Computed values

Within PBEsol ΔSCF on r2SCAN+rVV10 geometries, a C atom (bonded to H, O and 2 C) of intact adsorbed AlMe2(OiPr) on hydroxylated α-quartz SiO2(0001) (9.7 geminal OH/nm²) (adsorbate coverage of 0.70 per nm²) (remark: its lab check passed, but had no case like this) is found to have a C 1s BE (vs. E_vac of the adsorbate-free surface, one-point calibration to experiment) of 291.57 eV.